With TPSS, we obtain for CdCu2SiSTe2Se (Cm) (remark: doubtful: it includes the strain energy of another functional's geometry) a ΔE_mix vs. Cm Cu2CdSiSTe3 and Cm Cu2CdSiSSe3 of 15.01 meV per atom.